Calculated properties

* Ru2ZnAl3 [P4/mmm], (101) surface, 5.8 Å film: r2SCAN meta-GGA surface energy γ 2.49 J m⁻²
* CuAl5 [P-3m1], Pb replacing Al (site 3 of 3), site fraction 1/20: DFT-LDA (remark: doubtful: it includes the strain energy of another functional's geometry) substitution energy 1.54 eV
* Mg2Hg2STe3 [Cm]: r2SCAN meta-GGA atomic volume 32.1 Å3/atom
* WMoSeTe3 [Pmn21], sheet, 1 layer: rVV10 (remark: doubtful) electron affinity χ 4.07 eV